First-principles data

PBEsol ΔSCF on r2SCAN+rVV10 geometries run on α-cristobalite SiO₂(101) with 4.9 Q³ silanols/nm², surface O atom (bonded to Si, and to Si of the adsorbate; level with the adsorbate-free surface's top heavy atom) beside the adsorbed product of the step O-SiMe2(NMe2)* + H2O2 → O-SiMe2(OOH)* + HNMe2 (earlier: SiMe2(NMe2)2 binds at O-H and loses NMe2 as HNMe2), coverage 0.61 × 10¹⁴ cm⁻² (remark: its lab check passed, but had no case like this; the product may have lower forms) finished: O 1s BE (vs. E_vac of the adsorbate-free surface, one-point calibration to experiment) = 537.71 eV, XPS chemical shift of O 1s from the substrate component = -0.23 eV
RPBE ΔSCF on r2SCAN+rVV10 geometries run on adsorbate-free Ir (111) facet, O atom (bonded to C and Si, and to Ir of the surface; one of 2 alike) of intact adsorbed Si(OEt)4, coverage 0.98 × 10¹⁴ cm⁻² (remark: its lab check passed, but had no case like this) finished: O 1s core-electron binding energy (CEBE) from E_F on a scale anchored to one measured line = 532.20 eV
r2SCAN ΔSCF on r2SCAN+rVV10 geometries run on Si(100)-p(2×2) (clean, buckled dimers), O atom (in C3H9OSi; bonded to Si, and to Si of the surface) of reacted SiMe3(OMe) (split into C3H9OSi (on Si) and CH3 (on Si)), coverage 0.85 × 10¹⁴ cm⁻² (remark: its lab check passed, but had no case like this; other products may be lower) finished: O 1s BE (vs. E_vac of the adsorbate-free surface, one-point calibration to experiment) = 536.38 eV
LAK ΔSCF on r2SCAN geometries run on monoclinic HfO2(010) between TiN(001) electrodes, O atom (bonded to 2 Hf at 1.99 to 2.01 Å and 1 Ti at 2.36 Å; 2.0 Å from the defect's centre; 2.3 Å into the monoclinic HfO2(010) from the electrode's outer plane) at an O vacancy (4.2 Å into the monoclinic HfO2(010) from the electrode's outer plane) in a stack (remark: atoms' shifts narrowly missed their lab check; one small model of the interface; the stack has a lower, rebuilt form; atoms move off their sites; the oxide's binding energies are probably too high) finished: BE(O 1s) from the Fermi level after calibration against a single measured line = 531.08 eV
r2SCAN ΔSCF on r2SCAN+rVV10 geometries run on bare a-InGaZnO₄, surface O atom (bonded to Ga, Zn and In, and to Zr of the adsorbate; 1.7 Å below the adsorbate-free surface's top heavy atom) beside intact adsorbed Zr(NMe2)4, coverage 0.86 × 10¹⁴ cm⁻² (remark: its lab check passed, but had no case like this; one small patch, and a learned potential made the glass; partly dissociated, with a bond stretched by over 18%) finished: O 1s BE (vs. E_vac of the adsorbate-free surface, one-point calibration to experiment) = 535.93 eV, XPS chemical shift of O 1s from the substrate component = -0.10 eV, O 1s initial-state shift vs. the substrate line = 0.05 eV, final-state component of the O 1s CLS (referenced to the substrate line) = -0.15 eV
r2SCAN ΔSCF on r2SCAN+rVV10 geometries run on adsorbate-free Cu (111) facet, O atom (in OH; bonded to H, and to 3 Cu of the surface) of reacted HO2 (split into OH (on Cu) and O (on Cu)), coverage 1.14 × 10¹⁴ cm⁻² (remark: other products may be lower) finished: O 1s core-electron binding energy (CEBE) from E_F on a scale anchored to one measured line = 531.16 eV
RPBE ΔSCF on r2SCAN+rVV10 geometries run on adsorbate-free Al (111) facet, O atom (in ClMoO2; bonded to Mo, and to Al of the surface; one of 2 alike) of the adsorbed product of the step MoO2Cl2 → MoO2Cl* + Cl*, coverage 0.91 × 10¹⁴ cm⁻² (remark: its lab check passed, but had no case like this; not fully relaxed in its magnetic state; the product may have lower forms) finished: O 1s core-electron binding energy (CEBE) from E_F on a scale anchored to one measured line = 529.78 eV
PBEsol ΔSCF on r2SCAN+rVV10 geometries run on clean α-Al₂O₃(0001) surface, O atom (bonded to C, and to Al of the surface; one of 3 alike) of intact adsorbed W(CO)6, coverage 0.73 × 10¹⁴ cm⁻² (remark: its lab check passed, but had no case like this; less sure, as electrons probably drifted into a level that the hole pulls down) finished: O 1s BE (vs. E_vac of the adsorbate-free surface, one-point calibration to experiment) = 540.61 eV, XPS chemical shift of O 1s from the substrate component = 5.15 eV
LAK ΔSCF on r2SCAN geometries run on orthorhombic Hf₀.₅Zr₀.₅O₂ capacitor with W(001) electrodes and 6.0 excess oxygen atoms per nm², added O atom (bonded to 4 W at 1.95 to 2.12 Å; in the electrode's outer plane that the polarization points away from) at interstitial O (in the electrode's outer plane that the polarization points away from) in a stack (remark: atoms' shifts narrowly missed their lab check; one small model of the interface; the stack has a lower, rebuilt form; the oxide's binding energies are probably too high) finished: BE(O 1s) from the Fermi level after calibration against a single measured line = 532.00 eV
RPBE ΔSCF on r2SCAN+rVV10 geometries run on Ru(0001), with a quarter layer of O in hcp hollows (2×2), O atom (bonded to Mo, and to 2 Ru of the surface) of intact adsorbed MoO2Cl2, coverage 0.99 per nm² (remark: its lab check passed, but had no case like this; at best metastable, as a reacted form is lower) finished: O 1s core-electron binding energy (CEBE) from E_F on a scale anchored to one measured line = 529.89 eV
r2SCAN ΔSCF on r2SCAN+rVV10 geometries run on GaN(0001) slab with a mixed top termination of 75% Ga–OH and 25% Ga–H₂O, surface O atom (bonded to Ga, and to Si of the adsorbate; 0.1 Å above the adsorbate-free surface's top heavy atom) beside the adsorbed product of the step O-H* + SiMe3(NMe2) → O-SiMe3* + HNMe2, coverage 0.95 × 10¹⁴ cm⁻² (remark: its lab check passed, but had no case like this; the slab has an unscreened polarization field; the surface is metastable, as it has a lower form; the slab's own field lowers the top's lines by roughly 0.2 eV against the substrate's; the product may have lower forms) finished: O 1s BE (vs. E_vac of the adsorbate-free surface, one-point calibration to experiment) = 535.31 eV
PBEsol ΔSCF on r2SCAN geometries run on Mo(110)/a-Al₂O₃/Mo(110) stack with 6.2 extra O atoms per nm², O atom (bonded to 2 Al at 1.86 to 1.91 Å and 2 Mo at 2.10 to 2.37 Å; 1.7 Å into the amorphous Al2O3 from the electrode's outer plane) in a stack (remark: atoms' shifts narrowly missed their lab check; one small model of the interface; the stack has a lower, rebuilt form; the oxide's binding energies are probably too high) finished: BE(O 1s) from the Fermi level after calibration against a single measured line = 530.93 eV
HSE06 ΔSCF on r2SCAN+rVV10 geometries run on (1̄11)-oriented monoclinic HfO₂ after surface hydroxylation (2.3 × 10¹⁴ terminal and 2.3 × 10¹⁴ bridging OH groups/cm²), surface O atom (bonded to H and Hf, and to Si of the adsorbate; donating an H bond to Cl; 0.1 Å above the adsorbate-free surface's top heavy atom) beside reacted SiH3Cl (split into SiH3 (on Hf and O) and Cl (on Hf)), coverage 0.76 × 10¹⁴ cm⁻² (remark: its lab check passed, but had no case like this; other products may be lower) finished: O 1s BE (vs. E_vac of the adsorbate-free surface, one-point calibration to experiment) = 537.72 eV, XPS chemical shift of O 1s from the substrate component = 2.52 eV
r2SCAN ΔSCF on r2SCAN+rVV10 geometries run on adsorbate-free Co (0001) facet, O atom (bonded to C, and to 3 Co of the surface) of intact adsorbed MeCHO, coverage 1.19 × 10¹⁴ cm⁻² finished: O 1s core-electron binding energy (CEBE) from E_F on a scale anchored to one measured line = 531.35 eV
r2SCAN ΔSCF on r2SCAN+rVV10 geometries run on Si₀.₅Ge₀.₅(100)-(2×1) slab whose dimer atoms each carry one H, O atom (in O3Ru; bonded to Ru, and to Si of the surface) of reacted RuO4 (split into O3Ru (on Ge and Si) and O (on Si)), coverage 0.82 × 10¹⁴ cm⁻² (remark: its lab check passed, but had no case like this; one random arrangement of the alloy; other products may be lower) finished: O 1s BE (vs. E_vac of the adsorbate-free surface, one-point calibration to experiment) = 535.18 eV
r2SCAN ΔSCF on r2SCAN+rVV10 geometries run on clean monoclinic ZrO₂(1̄11) surface, surface O atom (bonded to 3 Zr, and to W of the adsorbate; 0.5 Å below the adsorbate-free surface's top heavy atom) beside reacted WF6 (split into F5W (on O and Zr) and F (on Zr)), coverage 0.75 × 10¹⁴ cm⁻² (remark: its lab check passed, but had no case like this; other products may be lower) finished: O 1s BE (vs. E_vac of the adsorbate-free surface, one-point calibration to experiment) = 535.76 eV, XPS chemical shift of O 1s from the substrate component = 0.61 eV, O 1s initial-state shift vs. the substrate line = 0.46 eV, final-state component of the O 1s CLS (referenced to the substrate line) = 0.15 eV
PBEsol ΔSCF on r2SCAN+rVV10 geometries run on clean TiN(100) surface, O atom (in C2F3O2; bonded to C, and to Ti of the surface; one of 2 alike) of reacted CF3COOH (split into C2F3O2 (on Ti) and H (on N)), coverage 0.86 × 10¹⁴ cm⁻² (remark: its lab check passed, but had no case like this; other products may be lower) finished: O 1s core-electron binding energy (CEBE) from E_F on a scale anchored to one measured line = 532.26 eV
r2SCAN ΔSCF on r2SCAN+rVV10 geometries run on adsorbate-free Mo (110) facet, O atom (in C4O4W; bonded to C) of the adsorbed product of the step W(CO)5* → W(CO)4* + CO* (earlier: W(CO)6 dissociates at its bond to CO), coverage 0.89 × 10¹⁴ cm⁻² (remark: its lab check passed, but had no case like this; the product may have lower forms; a charge-transfer final state, so the main line may lie higher) finished: O 1s core-electron binding energy (CEBE) from E_F on a scale anchored to one measured line = 532.21 eV
HSE06 ΔSCF on r2SCAN+rVV10 geometries run on adsorbate-free hexagonal La₂O₃(0001), surface O atom (bonded to 5 La; 2.0 Å below the adsorbate-free surface's top heavy atom) beside the adsorbed product of the step HfCl4 → HfCl3* + Cl*, coverage 0.83 × 10¹⁴ cm⁻² (remark: its lab check passed, but had no case like this; the product may have lower forms; a little less sure, as it converged slowly) finished: O 1s BE (vs. E_vac of the adsorbate-free surface, one-point calibration to experiment) = 532.91 eV
HSE06 ΔSCF on r2SCAN+rVV10 geometries run on clean MgO(100) surface, surface O atom (bonded to H and 5 Mg; donating an H bond to Br; 0.1 Å above the adsorbate-free surface's top heavy atom) beside reacted HBr (split into Br (on Mg) and H (on O)), coverage 0.71 × 10¹⁴ cm⁻² (remark: its lab check passed, but had no case like this; other products may be lower) finished: O 1s BE (vs. E_vac of the adsorbate-free surface, one-point calibration to experiment) = 535.84 eV, XPS chemical shift of O 1s from the substrate component = 2.15 eV
PBEsol ΔSCF on r2SCAN+rVV10 geometries run on bare, unpassivated NiSi(010) (space group No. 62, Pnma setting, b shortest), O atom (bonded to H and C, and to Si of the surface; donating an H bond to O) of intact adsorbed hexafluoroacetylacetone (enol), coverage 0.89 × 10¹⁴ cm⁻² (remark: its lab check passed, but had no case like this; the thin slab distorts; the surface is metastable, as it has a lower form) finished: O 1s core-electron binding energy (CEBE) from E_F on a scale anchored to one measured line = 533.72 eV
PBEsol ΔSCF on r2SCAN geometries run on orthorhombic Hf0.5Zr0.5O2 between TiN(111) electrodes with 5.6 more O per nm², O atom (bonded to 3 Ti at 2.19 to 2.21 Å and 2 Zr at 2.32 to 2.39 Å; 3.0 Å from the defect's centre; 1.4 Å outside the electrode's outer plane that the polarization points away from) at C on O's site (1.4 Å outside the electrode's outer plane that the polarization points away from) in a stack (remark: atoms' shifts narrowly missed their lab check; one small model of the interface; the oxide has a head-to-head domain wall; the oxide's binding energies are probably too high) finished: BE(O 1s) from the Fermi level after calibration against a single measured line = 531.33 eV
PBEsol ΔSCF on HSE06 geometries run on Al-doped HfO₂/SiO₂ gate stack on Si(001), mean line of the regular O atoms inside the amorphous HfO2 in a stack (remark: one small model of the interface; includes this model's interface dipole) finished: O 1s core-electron binding energy (CEBE) from the Si VBM, anchored to one measured line = 531.40 eV
HSE06 ΔSCF run on a-HfO₂-coated a-In₃GaZn₂O₈, mean line of the regular O atoms inside the amorphous In3GaZn2O8 in a stack (remark: one small model of the interface) finished: O 1s BE vs. amorphous In₃GaZn₂O₈ VBM (calibrated to one measured line) = 527.84 eV